DFT results

Formula & Symmetry & System & Theory & Result \\
\hline
Br$_6$NaRb$_2$Tl & #148 & - & vdW-DF3-opt1 & calculated smallest direct gap 1.245 eV \\
AlN$_5$Sc$_2$Y$_2$ & #160 & under uniaxial strain of +2% in the [1$\bar{1}$00] direction & DFT (r2SCAN) & calculated band gap 0.54 eV \\